{"formula": "N on O's site in amorphous In-Zn oxide (In:Zn = 5:1)", "case": "at an O site originally bonded to Zn at 1.87 Å, Zn at 1.91 Å, In at 2.03 Å", "xc": "HISS", "remark": "a learned potential made the glass; not checked against measurements, and a related check on crystals missed; one site in one model", "(-/+) CTL below the CBM [eV]": 0.48, "(-/+) CTL above the VBM [eV]": 2.45}
{"formula": "step acac → CH3CCHC(CH3)O + O with all species adsorbed on molybdenum (110)", "case": "acac: acetylacetonate", "xc": "RPBE//rev-vdW-DF2", "remark": "not checked against measurements", "reaction energy with each species adsorbed separately [eV]": -1.67}
{"formula": "SiGe cluster model Ge(SiH3)(OH)2-SiH3 in the intermediate state of its Ge–Si bond-breaking reaction with HCl in water", "case": "3 further explicit waters, etchant at 1 mol/L, its parts already together, direct path with no adduct; at this point: with the bond broken and a new group on the center", "xc": "ωB97M-V/SMD//B3LYP-D4", "intrinsic atomic orbital partial charge on the central germanium atom [e]": 1.15, "intrinsic atomic orbital (IAO) charge of the departing silicon [e]": -0.27, "Ge-Cl Wiberg bond order (new bond)": 0.83}
{"formula": "disordered RuO2 layer on Ru(0001), with 3.8 OH per nm² (a model of ruthenium's native oxide)", "case": "inhibitor layer of (dimethylamino)trimethylsilane (bound by SiMe3(NMe2) + H* → SiC3H9* + C2H7N), 1.57 nm² cell", "xc": "optB88-vdW//r2SCAN+rVV10", "remark": "r2SCAN+rVV10 missed its lab check on layers' densities and losses; its electronic state is in doubt; one patch of a glass that a learned potential made", "coverage at saturation, defined by site exhaustion or by further molecules gaining over 0.7 eV less than the first [molecules per nm²]": 2.5}
{"formula": "interstitially incorporated O2 molecule in amorphous indium-gallium oxide (In:Ga molar ratio of 1:2)", "case": "at a site beside a void where it rests at charge 0 as a triplet O2 molecule, with O bonded to no metal, and O bonded to no metal, Fermi level at the conduction band minimum, against O2 gas", "xc": "DFT-r2SCAN", "remark": "a learned potential made the glass; not checked against measurements, and a related check on crystals missed; without dispersion; one site in one model", "defect formation energy E^f[X^q] for q = 0 [eV]": 0.87}
{"formula": "a-InGaZnO (In:Ga:Zn = 2:2:1)", "case": "O atom (bonded to 2 In and 1 Ga; 1.67 Å from the defect) at interstitial H (charge -1; as a hydroxyl; nearest metals Ga at 2.3 Å, In at 2.6 Å, In at 2.7 Å, Ga at 2.7 Å and In at 2.9 Å)", "xc": "DFT-r2SCAN", "remark": "not checked against measurements; a learned potential made the glass; the structure isn't a minimum in HSE06; metals trap two of the electrons, and in HSE06 such forms are almost never as stable as charge +1; without the cell's charged background, about 0.2 eV higher per unit of positive charge; with the core hole its sign may differ", "initial-state O 1s core-level binding energy shift relative to the O average in the defect-free film [eV]": 0.13, "ΔE_B(O 1s, initial state) with respect to the same site in the defect-free cell [eV]": 0.20}
{"formula": "the aqueous oxidation of the Si-Si bond of SiH2F-SiH3 (a cluster model of silicon) by HO2⁻", "case": "3 further explicit waters, etchant at 1 mol/L, an alternative to the lowest path found, multistep oxidation", "xc": "DLPNO-CCSD(T)/CBS//B3LYP-D4 plus ωB97M-V/SMD solvation", "remark": "this method missed its lab check; rough, as a constrained structure stands in for a saddle", "overall free-energy barrier ΔG‡ (25 °C, largest climb from the reactants or any earlier minimum) [kJ mol⁻¹]": 32.0}
{"formula": "a-Si3N4 with 4.3 NH2/nm² and 4.3 NH/nm²", "case": "surface N atom (bonded to H and 2 Si, and to Ru of the adsorbate; donating an H bond to N; 2.0 Å below the adsorbate-free surface's top heavy atom) beside intact adsorbed RuO4, coverage 0.86 per nm²", "xc": "r2SCAN+rVV10", "remark": "one small patch, and a learned potential made the glass; the surface is metastable, as it has a lower form; a bond of the surface opens", "N–H bond length [Å]": 1.03, "minimum bond distance r_min(N–Si) [Å]": 1.75, "largest bonded N–Si distance [Å]": 1.79, "N(surface)-Ru(adsorbate) bond distance [Å]": 2.36, "H···N hydrogen-bond length (as donor) [Å]": 2.26}
{"formula": "gas-phase reaction BH2(NHMe) → BH3 + HN=CH2", "xc": "ωB97M(2)//PBE0-D3(BJ)", "remark": "not checked against measurements", "enthalpy change of the reaction at 298 K [kJ mol⁻¹]": 268.8}
{"formula": "(1 1 0)-oriented Si surface", "sg": "Fd-3m", "case": "19.2 Å slab, with a stepped cut in a cell of 7.69 × 10.88 Å, on one of the slab's two faces, for the Si atom 1.34 Å below the outermost atom", "xc": "DFT-r2SCAN", "Bader charge (the lowest of its 3 distinct values) [e]": -0.05, "Bader charge (the 2nd lowest of its 3 distinct values) [e]": 0.00, "Bader charge (the highest of its 3 distinct values) [e]": 0.03, "shortest Si-Si distance (the lower of its 2 distinct values) [Å]": 2.338, "shortest Si-Si distance (the higher of its 2 distinct values) [Å]": 2.379}
{"formula": "first reaction intermediate formed when HF breaks the Si-N bond of Si(NH2)3-N(CH3)SiH3 (a model cluster for SiCN) in water", "case": "3 further explicit waters, etchant at 1 mol/L, associative path; at this point: adduct", "xc": "B3LYP-D4/C-PCM", "length of the Si–N bond to the leaving group [Å]": 1.745, "new-bond length d(Si–F) [Å]": 1.744, "new bond–leaving group bond angle [deg]": 93}
{"formula": "the gas-phase dissociative electron attachment e⁻ + CF3CH2CF3 → CF3CH2CF2⁻ + F", "case": "parent molecule: 1,1,1,3,3,3-hexafluoropropane", "xc": "B2GP-PLYP-D3(BJ)//ωB97X-D3(BJ)", "remark": "not checked against measurements", "thermodynamic threshold (T = 0 K) [eV]": 3.99}
{"formula": "bare ruthenium(0001)", "case": "reaction HfCp2Cl2 → C10H9Cl2Hf* + H* (by C-H scission; HfCp2Cl2 = dichlorobis(cyclopentadienyl)hafnium) at a full inhibitor layer of butanethiol (bound by BuSH → C4H9S* + ½ H2; 5.7 per nm²), less one molecule per cell,, 1.57 nm² cell, gas at 10 Pa", "xc": "transition-state theory on rev-vdW-DF2//r2SCAN+rVV10", "remark": "not checked against measurements; an unconfirmed saddle; assumes that the H is carried off; with estimated vibrations", "log10 of the site-normalized net reaction rate in s⁻¹ at 150 °C, with competing channels neglected": -13.9, "log10 of the site-normalized net reaction rate in s⁻¹ at 250 °C, with competing channels neglected": -11.6, "log10 of the site-normalized net reaction rate in s⁻¹ at 350 °C, with competing channels neglected": -10.0}
{"formula": "a-InGaZnO (In:Ga:Zn = 1:3:6)", "case": "O atom (neighbours Ga at 1.85 Å (which has 4 O), Ga at 1.85 Å (4 O), Zn at 2.02 Å (3 O); 3.46 Å from the defect) at an O vacancy (charge 0; the missing O was bonded to 1 Ga and 2 Zn; nearest metals Ga at 1.5 Å, Zn at 1.6 Å, Zn at 2.6 Å, Ga at 2.9 Å and Zn at 3.7 Å)", "xc": "HSE06 ΔSCF on r2SCAN geometries", "remark": "not checked against measurements; a learned potential made the glass; includes a lasting rearrangement of the glass", "O 1s chemical shift in binding energy, referenced to the average of all O sites in the defect-free film [eV]": -0.21}
{"formula": "fluorinated (111) surface of cubic bixbyite Y2O3, 3.1 F atoms/nm²", "case": "reaction Y* + F* + CH4(g) → Y(CH3)* + HF(g) at a top Y atom (originally bonded to 3 O and 3 F), 1.94 nm² cell", "xc": "RPBE//r2SCAN+rVV10", "remark": "not checked against measurements", "reaction energy ΔE for taking up the ligand [eV]": 3.09}
{"formula": "amorphous In2O3", "case": "O atom (neighbours In at 2.06 Å (which has 5 O), In at 2.26 Å (6 O), In at 2.33 Å (6 O), In at 2.37 Å (6 O)), defect-free, quenched sample 3", "xc": "HSE06 ΔSCF on r2SCAN geometries", "remark": "not checked against measurements; a learned potential made the glass", "O 1s chemical shift in binding energy, referenced to the average of all O sites in the defect-free film [eV]": -0.02}